Simulation summary

Ca5Ag4Ge (space group P4/mmm, No. 123) | r²SCAN | ε′(633 nm): -7.5 | dielectric loss factor ε″ at 633 nm wavelength: 6.8
Rb2Sc2Bi2S (space group I4/mmm, No. 139) | r2SCAN+rVV10 | total solar absorptance of an opaque surface: 65 % | light transmittance τv of a 10 nm layer: 40 % | width of the energy range where the principal components of Re ε differ in sign: 0.00 eV | mean imaginary dielectric constant ε₂ due to interband transitions at wavelengths of 800 to 2500 nm: 6.0
CrTi2V3(PO4)6 (space group P1, No. 1) | r2SCAN+U | average Bader charge of Cr: 2.00 e | average Bader charge of Ti: 2.16 e | average Bader charge of V: 2.06 e | average Bader charge of P: 3.90 e | average Bader charge of O: -1.50 e
Ti7Al6 (space group R-3m, No. 166) | r²SCAN | L* (CIELAB colour): 80 | CIELAB a*: 1 | b*: 5 | C* value in CIELAB color space: 5